Simulation summary

Crystal & Symmetry & Case & Functional & Remark & Result \\
\hline
structural model 2 of the SiO2 film on Si3N4 & - & N atom (bonded to 4 Si at 1.80 to 2.03 Å; 2.0 Å from the defect's centre; 5.5 Å into the amorphous Si3N4 from the other interface) at a Si dangling bond (backed by three N) (charge +1; 6.4 Å into the amorphous Si3N4 from the interface) in a stack & PBEsol ΔSCF on HSE06 geometries & atoms' shifts narrowly missed their lab check; one small model of the interface & N 1s XPS peak shift toward higher binding energy from the average position inside the amorphous Si3N4 before the defect is introduced 1.93 eV; initial-state (IS) core-level shift ΔEIS of N 1s, with the mean binding energy inside the defect-free amorphous Si3N4 taken as zero 2.20 eV; final-state contribution to the N 1s core-level shift relative to the mean line inside defect-free amorphous Si3N4 -0.27 eV \\
clean Cu(111) surface & - & N atom (bonded to 2 C and Si, and to Cu of the surface) of intact adsorbed SiH3(NMe2), surface coverage 1.14 nm⁻² & RPBE ΔSCF on r2SCAN+rVV10 geometries & not checked against measurements & core-level N 1s binding-energy shift (relative to N bonded to 2 C and Si in gaseous SiH3(NMe2), after adding the adsorbate-free surface's work function) -0.72 eV \\
Si2N2O/Si(001) & - & N atom (bonded to 3 Si at 1.76 to 1.78 Å; 2.4 Å from the defect's centre; 0.2 Å into the Si from the interface) at an O vacancy (charge 0; 0.5 Å into the amorphous Si2N2O from the interface) in a stack & HSE06 ΔSCF & atoms' shifts narrowly missed their lab check; one small model of the interface; includes this model's interface dipole & N 1s XPS peak shift toward higher binding energy from the average position inside the amorphous Si2N2O before the defect is introduced -0.34 eV \\
hydroxylated monoclinic HfO2(-111), with 2.3 terminal OH, 2.3 bridging OH and 2.3 H2O per nm² & - & N atom (in C8H25N4Sn; bonded to H, 2 C and Sn) of reacted Sn(NMe2)4 (turned into C8H25N4Sn (with H from the slab, on Hf and O)), coverage 0.76 per nm² & HSE06 ΔSCF on r2SCAN+rVV10 geometries & not checked against measurements; other products may be lower & N 1s core-electron binding energy shift (ΔCEBE) relative to N attached to 2 C and one Sn in gaseous Sn(N(CH3)2)4 1.49 eV \\
bare amorphous InGaZnO4 & - & N atom (bonded to 2 C and Zr, and to Zn of the surface) of intact adsorbed ZrCp(NMe2)3, coverage 0.86 per nm² & HSE06 ΔSCF on r2SCAN+rVV10 geometries & not checked against measurements; one small patch, and a learned potential made the glass; at best metastable, as a reacted form is lower & ΔBE N 1s vs. isolated ZrCp(NMe2)3 molecule (N bonded to 2 C and Zr, 3-atom average) 1.49 eV \\
GaN(10-10) slab with each top Ga terminated by a single NH2 and each top N by a single H & - & N atom (in H3N2; bonded to 2 H and N; accepting an H bond from N, donating an H bond to N) of the adsorbed product of the step NH2* + N2H4 → NHNH2* + NH3, surface coverage 1.01 nm⁻² & r2SCAN ΔSCF on r2SCAN+rVV10 geometries & not checked against measurements; the product may have lower forms & N 1s core-level shift (CLS) from the line of N with bonds to 2 H and to N in gas-phase N2H4 -2.13 eV; N 1s chemical shift in the initial-state approximation, referenced to nitrogen bonded to 2 H and one N in the free N2H4 molecule -0.02 eV; N 1s BE shift due to final-state effects (ref. N bound to 2 H and N in N2H4 vapour) -2.11 eV \\
Al2O3/GaN(0001) interface & - & N atom (bonded to 1 H at 1.01 Å and 3 Ga at 1.95 to 1.97 Å; bonded to the added H; 1.2 Å into the GaN from the interface at the Ga face (0001) of GaN) at interstitial H (charge +1; 2.2 Å into the GaN from the interface at the Ga face (0001) of GaN) in a stack & r2SCAN ΔSCF on HSE06 geometries & atoms' shifts narrowly missed their lab check; one small model of the interface; the glass has partly ordered & N 1s core-level shift relative to the same atom in the defect-free structure 1.29 eV \\
α-cristobalite SiO2(101) with 4.9 single silanols per nm² & - & N atom (in CH6AlN2; bonded to 2 H and N, and to Si of the surface) of the adsorbed product of the step O-AlMe2* + N2H4 → O-AlMe(NHNH2)* + CH4 (earlier: AlMe3 monomer binds at O-H and loses Me as CH4), coverage 0.61 per nm² & HSE06 ΔSCF on r2SCAN+rVV10 geometries & not checked against measurements; the product may have lower forms & N 1s core-level shift (CLS) from the line of N with bonds to 2 H and to N in gas-phase N2H4 1.19 eV \\
hydroxylated bixbyite In2O3(111), with 3.4 bridging OH per nm² & - & N atom (in NH2; bonded to 2 H, and to 2 In of the surface) of the adsorbed product of the step OH* + NH3 → NH2* + H2O, coverage 0.56 per nm² & r2SCAN ΔSCF on r2SCAN+rVV10 geometries & not checked against measurements; the product may have lower forms & ΔBE(N 1s) vs. gas-phase NH3 (reference N bonded to 3 H) -3.20 eV; initial-state contribution to the N 1s core-level shift relative to N bonded to 3 H in gas-phase NH3 -0.09 eV; screening contribution to the N 1s binding energy shift with respect to N bound to 3 H atoms in gaseous NH3 -3.11 eV \\
bare monoclinic-phase ZrO2 (-111) substrate & - & N atom (in C2H6N; bonded to 2 C, and to Zr of the surface; N-C 1.43 to 1.45 Å, N-surface Zr 2.13 Å) of the adsorbed product of the step Hf(NMe2)3* → Hf(NMe2)2* + NMe2* (earlier: Hf(NMe2)4 dissociates at its bond to NMe2), surface coverage 0.75 nm⁻² & HSE06 ΔSCF on r2SCAN+rVV10 geometries & not checked against measurements; the product may have lower forms & N 1s ΔBE (ref.: N bound to 2 C and 1 Hf in gaseous Hf[N(CH3)2]4) -0.32 eV \\
half-monolayer (2×1) phase of O in triply coordinated sites on Mo(110) & - & N atom (in C8H21N2Si; bonded to H, C and Si; donating an H bond to O) of reacted SiH2(NHtBu)2 (split into C8H21N2Si (on O) and H (on Mo)), surface coverage 0.55 nm⁻² & RPBE ΔSCF on r2SCAN+rVV10 geometries & not checked against measurements; other products may be lower & core-level N 1s binding-energy shift (relative to N bonded to H, C and Si in gaseous SiH2(NHtBu)2, after adding the adsorbate-free surface's work function) 0.01 eV \\
alpha-Al2O3 & R-3c & N on O's site next to Zr on Al's site, charge 0, atom: N with 3 Al at 1.84 to 1.94 Å and 1 Zr at 1.91 Å, part of the defect & PBEsol ΔSCF on r2SCAN geometries & such values missed their lab check & N 1s XPS chemical shift vs. N on the O site (q = -1) 0.92 eV \\
β-Si3N4(0001) with 6.0 NH2 and 6.0 NH per nm² & - & N atom (in C6H20N4Ta; bonded to 2 C and Ta; one of 3 alike) of the adsorbed product of the step N-Ta(NMe2)4* + NH3 → N-Ta(NH2)(NMe2)3* + HNMe2 (earlier: Ta(NMe2)5 binds at N-H and loses NMe2 as HNMe2), coverage 0.67 per nm² & PBEsol ΔSCF on r2SCAN+rVV10 geometries & not checked against measurements; the product may have lower forms & ΔBE(N 1s) referenced to N with 2 C neighbors and one Ta neighbor in gaseous Ta(NMe2)5, 5-atom average -0.89 eV \\
Si3N4 on the polar planes of GaN & - & N atom (bonded to 3 Si at 1.79 to 1.82 Å; 2.4 Å from the defect's centre; 5.0 Å into the amorphous Si3N4 from the interface at the Ga face (0001) of GaN) at an N vacancy (charge -1; 3.7 Å into the amorphous Si3N4 from the interface at the Ga face (0001) of GaN) in a stack & PBEsol ΔSCF on HSE06 geometries & atoms' shifts narrowly missed their lab check; one small model of the interface; includes a wider rearrangement of the stack; atoms move off their sites; a lower structure may be missing; includes this model's interface dipole & N 1s BE shift (reference: mean line position inside defect-free GaN) -0.21 eV; initial-state part of ΔEB(N 1s) w.r.t. the mean EB of interior sites in GaN with the defect absent -0.65 eV; total N 1s BE shift minus its initial-state part (ref. mean line inside defect-free GaN) 0.44 eV \\
CH3–Si(111) with 100% coverage of the atop sites & - & N atom (in N2O; bonded to N, and to C of the surface) of reacted N2O (turned into CH3N2O (with CH3 from the slab, on Si)), surface coverage 0.87 nm⁻² & HSE06 ΔSCF on r2SCAN+rVV10 geometries & not checked against measurements; other products may be lower; less sure, as electrons probably drifted into a level that the hole pulls down & ΔBE(N 1s) vs. N bonded to N in N2O(g) -4.96 eV \\
m-HfO2(010) with TiN(001) top and bottom electrodes & - & N atom (bonded to 6 Ti at 2.08 to 2.20 Å; 3.0 Å from the defect's centre; 2.1 Å into the electrode from the electrode's outer plane) at an N vacancy (4.2 Å into the electrode from the electrode's outer plane) in a stack & r2SCAN ΔSCF & atoms' shifts narrowly missed their lab check; one small model of the interface; the stack has a lower, rebuilt form & N 1s core-level shift relative to the same atom in the defect-free structure 0.12 eV \\
SiO2 on the polar planes of GaN & - & N atom (bonded to 1 Ge at 1.89 Å and 3 Ga at 1.91 to 1.98 Å; bonded to the added Ge; 1.6 Å into the GaN from the interface at the Ga face (0001) of GaN) at a Ga dangling bond (backed by three N) with Ge in place of the Ga (charge +1; spin moment 1 μB; 0.7 Å into the GaN from the interface at the Ga face (0001) of GaN) in a stack & HSE06 ΔSCF & atoms' shifts narrowly missed their lab check; one small model of the interface; the mean of any spin-split line & N 1s core-level shift relative to the same atom in the defect-free structure 1.08 eV \\
TaN(001)/a-HfO2/TaN(001) stack with 4.8 extra O atoms per nm² & - & N atom (bonded to 4 Ta at 2.02 to 2.15 Å; 2.7 Å from the defect's centre; 0.4 Å into the electrode from the electrode's outer plane) at interstitial N (1.6 Å into the amorphous HfO2 from the electrode's outer plane) in a stack & PBEsol ΔSCF on r2SCAN geometries & atoms' shifts narrowly missed their lab check; one small model of the interface; the stack has a lower, rebuilt form; includes a wider rearrangement of the stack & N 1s core-level shift relative to the same atom in the defect-free structure -1.03 eV; N 1s initial-state shift referenced to the same atom without the defect -1.24 eV; final-state relaxation contribution to the N 1s BE shift vs. the same atom with no defect 0.21 eV \\
Ru(0001) slab with H adatoms in threefold fcc sites at full monolayer coverage & - & N atom (in C16H40N4Ta, which has no bond to the surface; bonded to 2 C and Ta; one of 2 alike) of reacted Ta(NtBu)(NEt2)3 (turned into C16H40N4Ta (with H from the slab, with no bond to the surface)), surface coverage 0.63 nm⁻² & RPBE ΔSCF on r2SCAN+rVV10 geometries & not checked against measurements; other products may be lower; the hole is probably overscreened in this small cell; a charge-transfer final state, so the main line may lie higher & core-level N 1s binding-energy shift (relative to N bonded to 2 C and Ta in gaseous Ta(NtBu)(NEt2)3, after adding the adsorbate-free surface's work function) 0.92 eV \\